Formula & Space group & Case & Functional & Remark & Result \\
\hline
HfSnSe4 & P-3m1 & neutral Hf vacancy, 24-atom cell & DFT (PBE) & doubtful: the moment doesn't fit the electron count, so bands are partly filled on this k-mesh & calculated energy gap between occupied and unoccupied states 0.000 eV \\
In2GaAlAs4 & R3m & neutral In-on-As antisite (next to 4 In), 32-atom cell & DFT (PBEsol) & - & calculated energy gap between occupied and unoccupied states 0.000 eV \\
ZnO & R3m & In substituting for Zn (site 4 of 5), 20% In & r2SCAN+D4 & - & calculated energy gap between occupied and unoccupied states 0.000 eV \\
Ge$_{3}$Si & P3m1 & In dopant on a Ge site (site 2 of 6), 1 in 24 & DFT-LDA & - & calculated energy gap between occupied and unoccupied states 0.000 eV \\
Hg$_{2}$Cd$_{3}$Se$_{2}$Te$_{3}$ & Cm & Al dopant on a Hg site (next to 4 Te), 1 in 6 & r2SCAN meta-GGA & - & calculated energy gap between occupied and unoccupied states 0.000 eV \\
AlGa$_{2}$InSb$_{4}$ & Pmm2 & neutral Al self-interstitial, under -2.25% of biaxial strain in the (100) plane ({100} on the underlying tetragonal axes), 32-atom cell & DFT (PBEsol) & - & calculated energy gap between occupied and unoccupied states 0.000 eV \\
Al6N5P & Cm & - & DFT (PBEsol) & - & calculated energy gap between occupied and unoccupied states 0.605 eV \\
Y$_{4}$P$_{2}$S$_{3}$ & P$\bar{6}$m2 & Cl dopant on a S site, 1 in 9 & DFT (PBEsol) & - & calculated energy gap between occupied and unoccupied states 0.000 eV \\
trigonal In2GaAlN4 & P3m1, No. 156 & neutral vacancy on the Al sublattice, supercell of 32 atoms & PBE0 & - & calculated energy gap between occupied and unoccupied states 1.839 eV; total spin magnetic moment of the cell 3 Bohr magnetons; largest on-site spin moment 0.656 Bohr magnetons \\
CuAuCs$_{6}$O$_{2}$ & P$\bar{6}$m2 & neutral Cs vacancy defect (site 2 of 2), 30-atom cell & HSE06 hybrid DFT & - & calculated energy gap between occupied and unoccupied states 1.771 eV; total spin magnetic moment of the cell 1 Bohr magnetons; largest on-site spin moment 0.452 Bohr magnetons \\
SnGeHf$_{2}$O$_{8}$ & Cmm2 & neutral Hf vacancy defect (site 2 of 2), 24-atom cell & r2SCAN0 & - & calculated energy gap between occupied and unoccupied states 0.000 eV; total spin magnetic moment of the cell 2 Bohr magnetons; largest on-site spin moment 0.747 Bohr magnetons \\
Al$_{3}$Ga$_{4}$Sb$_{7}$ & R3m & neutral Sb on the Ga site (site 4 of 4), 42-atom cell & DFT (PBEsol) & doubtful: it relaxed to a cell whose proportions differ from the given one's by over 8% & calculated energy gap between occupied and unoccupied states 0.000 eV \\
InGaSSe & R3m & I substituting for S (next to 3 In), 1 in 8 & r2SCAN+D3(BJ) & - & calculated energy gap between occupied and unoccupied states 0.000 eV \\
Ga$_{4}$TeSe$_{2}$S & P3m1 & Zn dopant on a Ga site (site 3 of 4), 1 in 16 & DFT-LDA & - & calculated energy gap between occupied and unoccupied states 0.000 eV \\
Al$_{3}$Ga$_{3}$As$_{5}$Sb & P3m1 & neutral As vacancy defect (site 2 of 5), 36-atom cell & DFT (PBE) & doubtful: the moment doesn't fit the electron count, so bands are partly filled on this k-mesh & calculated energy gap between occupied and unoccupied states 0.000 eV \\
Cd$_{2}$Pb$_{2}$SSe$_{3}$ & Pm & Ga dopant on a Cd site (next to 1 S and 5 Se), 12.5% Ga & DFT (PBE) & - & calculated energy gap between occupied and unoccupied states 0.000 eV \\